1. LiCN (lithium cyanide) (Pnma, No. 62): r²SCAN+SOC energy separation of the spin-split valence bands 0.00 meV, valence-band spin-splitting coefficient α 0.00 eV Å, conduction-band spin splitting 0.00 meV, spin-splitting strength α in the conduction band 0.00 eV Å